DFT results

With r²SCAN, against HSE06's band edges, we obtain for the P interstitial (P$_{\mathrm{i}}$) in α-SrSiO$_3$ (C2/c) an E$_C$ − E$_D$ of 2.92 eV, an acceptor level above the VBM of 4.44 eV and an ionisation energy of the defect's deepest level with respect to the closer band edge of 3.01 eV.
Calculations on Sr23CuSn4O32 (P2/m) with r²SCANh yield an atomic volume of 17.0 Å³/atom.
With HSE06, we obtain for RbClF (P4/mmm) a calculated bandgap of 3.97 eV.
Calculations on Ta$_2$Tc (I4/mmm) with r2SCAN yield a total magnetic moment per atom of 0.00 μB/atom.